FeCo3Ge(001) surface in Cmcm, #63, slab thickness = 7.9 Å by PBEsol -> magnetization M 1.32 μB/atom
Nb3Ir in Pm-3n, Ta substituting for Nb, 1 in 24 by HSE06 (remark: doubtful: it includes the strain energy of another functional's geometry) -> ΔE_sub -0.08 eV
MgCu4P2 in P4_2/mnm, #136 by vdW-DF-C09 -> electronic DOS in a window of about ±0.4 eV centered on the Fermi energy 0.158 states/eV per atom
NbS in P-6m2, Fe substituting for Nb, 25% Fe by PBEsol -> lattice constant a 3.225 Å, c 3.258 Å, average bond length at the dopant site (6 nearest neighbors) 2.414 Å, volume change per atom -2.983 %
BaAgF5 in P-1, #2, neutral fluorine vacancy (site 2 of 5), 28-site supercell, all Δμ = 0 relative to the elemental phases by r²SCAN+D3(BJ) -> formation enthalpy 2.16 eV
SrMgTiPt2 in I-4m2, #119 by r²SCAN+D3(BJ)-ATM -> electronic DOS in a window of about ±0.4 eV centered on the Fermi energy 0.823 states/eV per atom
SrCa3Zn2 in P4mm, #99, copper atom occupying a zinc lattice site (next to 4 Ca and 4 Sr), substitution level 1/8 by r2SCAN -> electronic DOS in a window of about ±0.4 eV centered on the Fermi energy 0.792 states/eV per atom
SrO2(001) surface in Immm, #71, slab thickness = 9.7 Å by PBEsol+D3(BJ) -> conduction band minimum below the vacuum level 1.41 eV
NiCr2Te4 in I4_1/amd, #141 by vdW-DF2 -> electronic DOS in a window of about ±0.4 eV centered on the Fermi energy 0.592 states/eV per atom, spin polarisation near the Fermi level 19.83 %, largest single-site spin moment (m_max) 3.073 Bohr magnetons
Rb2KRhF6 in Fm-3m by HISS -> computed band gap 6.07 eV
K2TlInO4 in P2/m, Sn substituting for In, 1 in 4 by r2SCAN -> computed largest eigenvalue gap in the neighborhood of the Fermi level 1.609 eV, computed energy gap between occupied and unoccupied states 0.000 eV
Zr2TiSn in P4/mmm, #123, tantalum atom occupying a zirconium lattice site, substitution level 1/16 by r2SCAN -> lattice constant a 4.285 Å, c 4.499 Å, average bond length at the dopant site (12 nearest neighbors) 3.032 Å, volume change per atom -0.968 %
Cd5SeTe4 in I-4m2, #119, bismuth atom occupying a tellurium lattice site (site 2 of 2), substitution level 1/12 by HSE06 (remark: doubtful: it includes the strain energy of another functional's geometry) -> ΔE_sub 2.42 eV
Ag2SnS2Te in Cmc21 by PBEsol -> lattice constant a 12.29 Å, b 7.294 Å, c 7.016 Å, ρ 5.559 g/cc, avg. NN distance rNN 2.496 Å, mean Ag–neighbor distance (4 nearest neighbors) 2.571 Å
Sc2TeSe(11-20) surface in P6_3/mmc, #194, slab thickness = 5.8 Å by HSE06 -> E_vac − EF 3.09 eV
mitrofanovite Pt3Te4(11-20) surface in R-3m, #166, slab thickness = 10.0 Å by r2SCAN -> avg. NN distance rNN 2.599 Å, slab thickness between the outermost nuclei 8.630 Å, shortest interatomic contact 2.527 Å
Mo4C3Si in Pmm2, In substituting for Si, 1 in 4 by r²SCAN+SOC -> electronic DOS in a window of about ±0.4 eV centered on the Fermi energy 0.385 states/eV per atom
MgYPt6 in P4/mmm, #123, neutral antisite yttrium on the platinum sublattice (next to 4 Mg and 8 Pt), 32-atom supercell by OFR2 -> electronic DOS in a window of about ±0.4 eV centered on the Fermi energy 0.617 states/eV per atom
CaRhZn in Pnma, (010) surface, 6.6 Å film by HSE06 (remark: doubtful: it includes the strain energy of another functional's geometry) -> specific surface energy 1.00 J/m²
BaAg2Te2 in Pnma, Sb substituting for Te (site 2 of 2), 1 in 16 by r2SCAN -> lattice constant a 11.00 Å, b 4.621 Å, c 11.92 Å, average bond length at the dopant site (4 nearest neighbors) 2.771 Å, volume change per atom -0.297 %
Mg3Ru3Ga2B in P31m, #157, manganese atom occupying a magnesium lattice site, substitution level 1/9 by r2SCAN -> electronic DOS in a window of about ±0.4 eV centered on the Fermi energy 0.491 states/eV per atom, spin polarisation near the Fermi level 5.36 %, total magnetic moment per cell 3.98 Bohr magnetons, largest single-site spin moment (m_max) 3.619 Bohr magnetons
La4Se7S in P1, #1 by MS1 (remark: doubtful: it includes the strain energy of another functional's geometry) -> formation energy referenced to the P21/c phases of LaSe2 and LaS2 -2.423 meV per atom
Mg2Cd3S3Se2 in Cm, #8, phosphorus atom occupying a sulfur lattice site (next to 1 Cd and 3 Mg), substitution level 1/9 by r2SCAN -> total magnetic moment per cell 1 Bohr magnetons, largest single-site spin moment (m_max) 0.450 Bohr magnetons
Ga4Bi3SbS8 in R-3m by PBE0 (remark: doubtful: it includes the strain energy of another functional's geometry) -> formation energy referenced to the R-3m phases of GaBiS2 and GaSbS2 0.404 meV per atom
Al4Si2SeS in I-4, #82 by LDA -> computed band gap 0.92 eV
Ga3Al3N5As in P3m1, #156, neutral gallium vacancy (site 2 of 3), 48-atom supercell by r2SCAN -> electronic DOS in a window of about ±0.4 eV centered on the Fermi energy 0.073 states/eV per atom
Ti5MoBi2 in I4/mmm, Ta substituting for Ti (14-fold site), 1 in 20 by r2SCAN -> lattice constant a 4.950 Å, c 12.01 Å, average bond length at the dopant site (14 nearest neighbors) 3.088 Å, volume change per atom 0.246 %
SrAuAg(110) surface in Pnma, #62, slab thickness = 6.0 Å by HSE06 -> E_vac − EF 3.38 eV
CdHg2S3 in C2, neutral S vacancy (3-fold site), 24-atom cell, from the pure elements by OFR2 (remark: doubtful: it includes the strain energy of another functional's geometry) -> formation enthalpy 1.50 eV
V5CoPt4(110) surface in P4/mmm, #123, slab thickness = 3.8 Å by r2SCAN -> E_vac − EF 4.66 eV
U2AsN2(11-20) surface in P-3m1, #164, slab thickness = 3.8 Å by LDA -> magnetization M 0.57 μB/atom
Hf3Ru2Pd in P4/mmm by BEEF-vdW (remark: doubtful: it includes the strain energy of another functional's geometry) -> E_f -0.72 eV per atom